{"compound": "low-density amorphous InGaZnO4 (5.53 g/cm³)", "system": "In atom (bonded to 5 O; 3.75 Å from the defect) at an O vacancy (charge 0; the missing O was bonded to 1 In and 2 Ga; nearest metals Ga at 1.5 Å, In at 1.7 Å, Ga at 2.5 Å, Zn at 3.3 Å and In at 3.4 Å)", "method": "LAK on r2SCAN geometries", "remark": "such values missed their lab check, which had only other elements; a learned potential made the glass", "¹¹⁵In quadrupolar coupling constant C_Q [MHz]": -193}
{"compound": "amorphous-phase In2O3", "system": "In atom (bonded to 6 O; 2.74 Å from the defect) at interstitial H (charge -1; as a hydroxyl; nearest metals In at 2.3 Å, In at 2.6 Å, In at 2.7 Å, In at 2.8 Å and In at 3.0 Å)", "method": "LAK on r2SCAN geometries", "remark": "such values missed their lab check, which had only other elements; a learned potential made the glass; it may ionize in a larger cell; metals trap two of the electrons, and in HSE06 such forms are almost never as stable as charge +1; includes a lasting rearrangement of the glass", "¹¹⁵In quadrupolar coupling constant C_Q [MHz]": 323}
{"compound": "amorphous In-Ga-Zn oxide (In:Ga:Zn = 4:1:1)", "system": "In atom (bonded to 6 O at 2.11 to 2.40 Å), defect-free, quenched sample 3", "method": "HSE06 on r2SCAN geometries", "remark": "such values missed their lab check, which had only other elements; a learned potential made the glass", "¹¹⁵In quadrupolar coupling constant C_Q [MHz]": 87}
{"compound": "amorphous In-Ga-O with In:Ga = 3:1", "system": "In atom (bonded to 6 O at 2.12 to 2.32 Å), quenched structure 2, no defects", "method": "HSE06 on r2SCAN geometries", "remark": "such values missed their lab check, which had only other elements; a learned potential made the glass", "¹¹⁵In quadrupolar coupling constant C_Q [MHz]": -207}
{"compound": "a-InGaZnO (In:Ga:Zn = 3:1:2)", "system": "In atom (bonded to 4 O; to 5 O without the defect; 3.52 Å from the defect) at an O vacancy (charge +2; the missing O was bonded to 2 In and 1 Ga; nearest metals Ga at 2.4 Å, In at 2.6 Å, Ga at 3.2 Å, In at 3.3 Å and Zn at 3.4 Å)", "method": "r2SCAN meta-GGA", "remark": "such values missed their lab check, which had only other elements; a learned potential made the glass", "¹¹⁵In quadrupolar coupling constant C_Q [MHz]": -291, "quadrupolar asymmetry": 0.89}
{"compound": "amorphous In-Ga-Zn oxide (In:Ga:Zn = 1:2:1)", "system": "In atom (bonded to 6 O; 3.74 Å from the defect) at an O vacancy (charge +2; the missing O was bonded to 3 Ga; nearest metals Ga at 2.0 Å, Ga at 2.1 Å, Ga at 2.2 Å, Zn at 2.7 Å and Zn at 3.1 Å)", "method": "LAK on r2SCAN geometries", "remark": "such values missed their lab check, which had only other elements; a learned potential made the glass", "¹¹⁵In quadrupolar coupling constant C_Q [MHz]": 176}
{"compound": "a-InGaZnO (In:Ga:Zn = 10:1:1)", "system": "In atom (bonded to 6 O at 2.15 to 2.22 Å), quenched structure 1, no defects", "method": "LAK on r2SCAN geometries", "remark": "such values missed their lab check, which had only other elements; a learned potential made the glass", "¹¹⁵In quadrupolar coupling constant C_Q [MHz]": -33}
{"compound": "amorphous In-Ga-O with In:Ga = 1:2", "system": "In atom (bonded to 6 O at 2.09 to 2.62 Å), quenched structure 2, no defects", "method": "LAK on r2SCAN geometries", "remark": "such values missed their lab check, which had only other elements; a learned potential made the glass", "¹¹⁵In quadrupolar coupling constant C_Q [MHz]": 243}
{"compound": "amorphous In-Zn-O with In:Zn = 2:1", "system": "In atom (bonded to 5 O; to 6 O without the defect; 2.18 Å from the defect) at an O vacancy (charge +2; the missing O was bonded to 3 In and 1 Zn; nearest metals In at 2.1 Å, In at 2.2 Å, Zn at 2.3 Å, In at 2.7 Å and Zn at 3.2 Å)", "method": "LAK on r2SCAN geometries", "remark": "such values missed their lab check, which had only other elements; a learned potential made the glass; includes a lasting rearrangement of the glass", "¹¹⁵In quadrupolar coupling constant C_Q [MHz]": 237}
{"compound": "amorphous In-Ga-O with In:Ga = 1:1", "system": "In atom (bonded to 5 O; 2.80 Å from the defect) at interstitial H (charge -1; as H on metal; nearest metals In at 1.8 Å, Ga at 2.7 Å, In at 2.8 Å, Ga at 2.9 Å and Ga at 3.1 Å)", "method": "LAK on r2SCAN geometries", "remark": "such values missed their lab check, which had only other elements; a learned potential made the glass; usually not the lowest form at this charge", "¹¹⁵In quadrupolar coupling constant C_Q [MHz]": 258}
{"compound": "a-InGaZnO (In:Ga:Zn = 2:1:1)", "system": "In atom (bonded to 6 O at 2.08 to 2.56 Å), quenched structure 4, no defects", "method": "HSE06 on r2SCAN geometries", "remark": "such values missed their lab check, which had only other elements; a learned potential made the glass", "¹¹⁵In quadrupolar coupling constant C_Q [MHz]": -201}
{"compound": "amorphous In-Zn oxide (In:Zn = 1:2)", "system": "In atom (bonded to 5 O; 2.62 Å from the defect) at an O vacancy (charge +2; the missing O was bonded to 3 In and 2 Zn; nearest metals Zn at 2.2 Å, In at 2.4 Å, In at 2.4 Å, Zn at 2.4 Å and In at 2.6 Å)", "method": "r2SCAN meta-GGA", "remark": "such values missed their lab check, which had only other elements; a learned potential made the glass", "¹¹⁵In quadrupolar coupling constant C_Q [MHz]": 215, "quadrupolar asymmetry": 0.74}
{"compound": "a-InGaZnO (In:Ga:Zn = 2:1:3)", "system": "In atom (with a share of the trapped electrons; neighbours O at 2.08, 2.21, 2.26, 2.28 and 2.37 Å; nearest metal Ga at 2.80 Å; 1.86 Å from the defect) at an O vacancy (charge 0; the missing O was bonded to 1 In, 1 Ga and 2 Zn; nearest metals Ga at 1.7 Å, In at 1.9 Å, Zn at 2.0 Å, Zn at 2.6 Å and Ga at 2.8 Å)", "method": "LAK on r2SCAN geometries", "remark": "such values missed their lab check, which had only other elements; a learned potential made the glass; it may ionize in a larger cell", "¹¹⁵In quadrupolar coupling constant C_Q [MHz]": -249, "quadrupolar asymmetry": 0.15}
{"compound": "a-InGaZnO (In:Ga:Zn = 1:1:4)", "system": "In atom (bonded to 6 O; 3.97 Å from the defect) at interstitial H (charge -1; as a hydroxyl; nearest metals Ga at 2.5 Å, Zn at 2.7 Å, In at 2.8 Å, Ga at 3.4 Å and Zn at 3.6 Å)", "method": "LAK on r2SCAN geometries", "remark": "such values missed their lab check, which had only other elements; a learned potential made the glass; metals trap two of the electrons, and in HSE06 such forms are almost never as stable as charge +1; includes a lasting rearrangement of the glass", "¹¹⁵In quadrupolar coupling constant C_Q [MHz]": 65}
{"compound": "a-InGaZnO (In:Ga:Zn = 5:1:3)", "system": "In atom (bonded to 4 O; 3.60 Å from the defect) at an O vacancy holding one H (charge +1; as H on metal; the missing O was bonded to 1 Ga and 2 Zn; nearest metals Ga at 1.8 Å, Zn at 2.0 Å, Zn at 2.3 Å, Zn at 2.9 Å and Zn at 3.2 Å)", "method": "HSE06 on r2SCAN geometries", "remark": "such values missed their lab check, which had only other elements; a learned potential made the glass", "¹¹⁵In quadrupolar coupling constant C_Q [MHz]": -315}
{"compound": "amorphous In-Zn-O with In:Zn = 1:5", "system": "In atom (bonded to 5 O; 2.88 Å from the defect) at an O vacancy holding two H (charge +2; as one H on metal and a hydroxyl; the missing O was bonded to 3 In; nearest metals In at 2.1 Å, In at 2.2 Å, In at 2.9 Å, Zn at 3.5 Å and In at 3.6 Å)", "method": "LAK on r2SCAN geometries", "remark": "such values missed their lab check, which had only other elements; a learned potential made the glass", "¹¹⁵In quadrupolar coupling constant C_Q [MHz]": 266}
{"compound": "a-InGaZnO (In:Ga:Zn = 5:1:6)", "system": "In atom (bonded to 5 O; 2.86 Å from the defect) at interstitial H (charge -1; as a hydroxyl; nearest metals Zn at 2.4 Å, In at 2.6 Å, In at 2.8 Å, In at 2.9 Å and In at 3.1 Å)", "method": "LAK on r2SCAN geometries", "remark": "such values missed their lab check, which had only other elements; a learned potential made the glass; metals trap two of the electrons, and in HSE06 such forms are almost never as stable as charge +1; includes a lasting rearrangement of the glass", "¹¹⁵In quadrupolar coupling constant C_Q [MHz]": 253}
{"compound": "amorphous In-Zn-O with In:Zn = 1:1", "system": "In atom (bonded to 5 O; 3.19 Å from the defect) at an O vacancy (charge 0; the missing O was bonded to 2 In and 1 Zn; nearest metals Zn at 1.7 Å, In at 1.7 Å, In at 2.1 Å, In at 3.2 Å and In at 3.4 Å)", "method": "r2SCAN meta-GGA", "remark": "such values missed their lab check, which had only other elements; a learned potential made the glass", "¹¹⁵In quadrupolar coupling constant C_Q [MHz]": 270, "quadrupolar asymmetry": 0.71}
{"compound": "amorphous In-Zn-O with In:Zn = 1:3", "system": "In atom (bonded to 5 O; 3.26 Å from the defect) at interstitial H (charge +1; as a hydroxyl; nearest metals Zn at 2.4 Å, Zn at 2.4 Å, Zn at 2.5 Å, Zn at 2.9 Å and Zn at 2.9 Å)", "method": "HSE06 on r2SCAN geometries", "remark": "such values missed their lab check, which had only other elements; a learned potential made the glass", "¹¹⁵In quadrupolar coupling constant C_Q [MHz]": 254}
{"compound": "a-InGaZnO (In:Ga:Zn = 2:2:1)", "system": "In atom (bonded to 6 O; 2.55 Å from the defect) at interstitial H (charge +1; as a hydroxyl; nearest metals Ga at 2.5 Å, Ga at 2.5 Å, In at 2.6 Å, Ga at 2.7 Å and In at 3.1 Å)", "method": "HSE06 on r2SCAN geometries", "remark": "such values missed their lab check, which had only other elements; a learned potential made the glass", "¹¹⁵In quadrupolar coupling constant C_Q [MHz]": -364}